DFT results

r2SCAN meta-GGA run on AgCu5P (P4/mmm), under biaxial strain of +2.4% in the (100) plane, other dimensions fixed finished: mean nearest-neighbor separation = 2.449 Å, shortest bond length from Ag to its first coordination sphere = 2.690 Å, longest Ag bond length in the first coordination shell = 2.763 Å